Simulation summary

BAs (F-43m) with Ge on 6.25% of the As sites (2.3×10²¹ cm⁻³), periodic array of neutral dopants, at the undoped r2SCAN lattice, no spin-orbit coupling by TASK on r²SCAN geometries (remark: the same calculation in HSE06 missed its lab check) => m*_opt (holes) 0.346 mₑ, intraband plasma frequency 3.02 eV
N-doped 2H-WS₂ (P63/mmc) with 1% of S sites substituted (3.7×10²⁰ cm⁻³), layered bulk, periodic dopants (q = 0), undoped r2SCAN+rVV10 cell, w/o SOC by r²SCAN on r²SCAN+rVV10 geometries (remark: the same calculation in HSE06 missed its lab check; the mass is rough, as the band is strongly mixed) => m*_opt (holes) 0.867 mₑ, intraband plasma frequency 0.765 eV
Zn-doped Si₃Ge (P-4m2, 6.25% of Ge sites substituted, 7.5×10²⁰ cm⁻³), ordered alloy supercell, periodic charge-neutral doping, pristine r2SCAN lattice constants, SOC not included by r2SCAN meta-GGA (remark: the same calculation in HSE06 missed its lab check; the band is ill-defined at some k-points) => m*_opt (holes) 0.400 mₑ, intraband plasma frequency 2.28 eV
Ge:Mg (Fd-3m, [Mg] = 6.8×10²⁰ cm⁻³, 1.56% of Ge sites), periodically doped with neutral impurities, r2SCAN cell parameters from before doping, excluding SOC, CB edge read at the L point by HSE06 on r²SCAN geometries (remark: this method missed its lab check; the band is ill-defined at some k-points; the mass is rough, as the band is strongly mixed) => m*_opt (holes) 0.353 mₑ, intraband plasma frequency 2.31 eV
2H-WSe2 (P63/mmc) with V on 4.17% of the W sites (6.7×10²⁰ cm⁻³), bulk layered crystal, periodic array of neutral dopants, at the undoped r2SCAN+rVV10 lattice, no spin-orbit coupling by LAK on r²SCAN+rVV10 geometries (remark: the same calculation in HSE06 missed its lab check; the sampled k-points may miss some valleys) => m*_opt (holes) 0.897 mₑ, intraband plasma frequency 1.02 eV
Si3Ge (P-4m2) with Tl on 4.17% of the Si sites (1.5×10²¹ cm⁻³), ordered alloy, periodic array of neutral dopants, site beside 2 Si and 2 Ge, at the undoped r2SCAN lattice, site symmetry mm2, no spin-orbit coupling by r2SCAN meta-GGA (remark: the same calculation in HSE06 missed its lab check; another form is close in energy, and other methods may prefer it; the band is ill-defined at some k-points; the mass is rough, as the band is strongly mixed) => m*_opt (holes) 0.384 mₑ, intraband plasma frequency 2.33 eV